{"formula": "SnGeO4", "sg": "Pmn21", "case": "-2% biaxial strain in the (010) plane", "xc": "WC", "mean atomic volume [A^3/atom]": 10.9}
{"formula": "In2GaPAs2", "sg": "P3m1", "case": "under uniaxial strain of +3% in the [0001] direction", "xc": "PBE", "mean atomic volume [A^3/atom]": 27.3}
{"formula": "InGa2N3", "sg": "P63mc", "case": "under biaxial strain of -1.5% in the (0001) plane", "xc": "GFN1-xTB (tight binding)", "mean atomic volume [A^3/atom]": 14.0}
{"formula": "V2MnCoAs2", "sg": "R3m", "case": "-3% biaxial strain in the (11-20) plane", "xc": "PET-OMat-S (machine-learned potential)", "mean atomic volume [A^3/atom]": 13.6}